| Compound | Symmetry | System | Functional | Remark | Result |
|---|---|---|---|---|---|
| NiAs-type ScTe | P63/mmc | -1% uniaxial strain along [1-100] | r2SCAN | - | V/N 26 Å³ per atom |
| Ti₃Mn intermetallic | Immm, #71 | - | HSE06 | without LO-TO splitting | highest-frequency Γ mode without LO–TO splitting 299 1/cm |
| SrAg₂Al₂ intermetallic | I4/mmm, #139 | - | PET-MAD-S 1.6 (machine-learned potential) | - | isotropic shear modulus μ (Hill approximation) 23.41 GPa; isotropic Young's modulus in the Voigt–Reuss–Hill (VRH) scheme 62.05 GPa; stiffness matrix element C11 107.2 GPa; stiffness matrix element C12 16.11 GPa; stiffness matrix element C13 51.18 GPa; stiffness matrix element C33 82.74 GPa |
| GeAsSe | Pnna | +1.5% uniaxial strain along [010] | RS-DDH | - | calculated Eg^dir 2.223 eV |
| VTi₂C₂Si | P6₃mc, #186 | - | r2SCAN | - | ρ 4.822 g/cc; nearest-neighbor distance averaged over all atoms 2.161 Å; unit-cell parameter a 3.019 Å; c lattice constant 17.35 Å; average of the 3 shortest interatomic distances from the V site 2.033 Å |
| MnCr₂Te₄ (manganese chromium telluride) | P1̄, #2 | - | LDA | - | N(E) within ~0.4 eV of EF 0.488 states/eV per atom; highest spin magnetic moment among all atomic sites 4.059 Bohr magnetons |
| K₄AgCl₅ (potassium silver chloride) | R3̄m, #166 | - | optPBE-vdW | doubtful | reciprocal of the direction-averaged inverse hole effective mass 2.575 mₑ |
| TaCuAl intermetallic | I4mm, #107 | - | HSE03+SOC | - | calculated bandgap 0.0 eV |
| Al₅N₂P₃ | R3m, #160 | - | PET-MAD-S 1.6 (machine-learned potential) | - | formation energy from the elements -0.7 eV/atom |
| SnIn₂TeO₈ | Cmmm, #65 | under 4 GPa | rev-vdW-DF2 | - | V/N 12 Å³ per atom |
| MgTiRhAl | F-43m | - | DD-r2SCANH | - | calculated bandgap 1.0 eV |
| ordered In₀.₅Ga₀.₅As₀.₅Sb₀.₅ | P2₁/m, #11 | keeping the InGaPSb lattice | PET-MAD-S 1.6 (machine-learned potential) | - | wavenumber of the lowest-lying optical phonon at the Brillouin zone centre (negative if imaginary) 18.91 1/cm |
| beta-SrBr2 | Fm-3m | - | DSH+SOC | - | calculated bandgap 6.9 eV |
| Ir₂CoNi intermetallic | C2/m, #12 | under uniaxial strain of -0.75% in the [100] direction | HSE06 | - | N(E) within ~0.2 eV of EF 0.402 states/eV per atom; spin polarization near the Fermi level -23.93 %; highest spin magnetic moment among all atomic sites 2.397 Bohr magnetons; strain-induced change in total energy 1.002 meV per atom; stress along the uniaxial loading direction (positive for tension) -3.318 GPa |
| Sn₂La₂S₃OCl₂ | Pm, #6 | - | PBEsol | - | average distance from the Sn site to the atoms in its nearest-neighbour shell 2.680 Å |
| TaPt | R-3m | - | r2SCAN | - | basal-plane ρλ 5.930 10⁻¹⁶ Ω m²; c-axis resistivity scaling figure of merit (ρ0λ) 15.32 10⁻¹⁶ Ω m²; E − E(P4/mmm) 330.2 meV per atom |
| ordered Mg₀.₅Cd₀.₅Se₀.₅S₀.₅ | Pmm2, #25 | biaxially strained by -0.75% in the (001) plane | PBEsol | - | wavenumber of the lowest-lying optical phonon at the Brillouin zone centre (negative if imaginary) 40.93 1/cm |
| TaSiAs | P4/nmm, #129 | - | rev-vdW-DF2 | - | formation energy from the elements -0.5 eV/atom |
| MgLaZn intermetallic | P6̄2m, #189 | - | PET-OMat-S (machine-learned potential) | - | stiffness matrix element C44 23.87 GPa; ν (Hill average) 0.338; polycrystalline longitudinal elastic wave velocity vl 3.504 km/s; transverse wave speed cT in a polycrystalline solid 1.732 km/s; θD from the mean sound velocity 196.3 K |
| Ba₂AlVO₆ (barium aluminum vanadium oxide) | Fm3̄m, #225 | - | PET-MAD-S 1.6 (machine-learned potential) | without LO-TO splitting | highest-frequency Γ mode without LO–TO splitting 702 1/cm |
| Pb₂AlNbO₆ (lead aluminum niobium oxide) | Fm3̄m, #225 | - | PBEsol | without LO-TO splitting | highest-frequency Γ mode without LO–TO splitting 805 1/cm |
| GdCuOSe | P4/nmm | +2.25% uniaxial strain along [100] | r2SCAN | - | wavenumber of the lowest-lying optical phonon at the Brillouin zone centre (negative if imaginary) 50.46 1/cm |
| ordered Sr₀.₅Ca₀.₅Se₀.₅Te₀.₅ | R3m, #160 | - | HSE06+BSE | - | n at 589 nm including e–h interaction 2.727 |
| CsScTe₂ (cesium scandium telluride) | R3m, #160 | - | PET-OMat-S+D3(BJ) (machine-learned potential) | - | formation energy from the elements -1.2 eV/atom |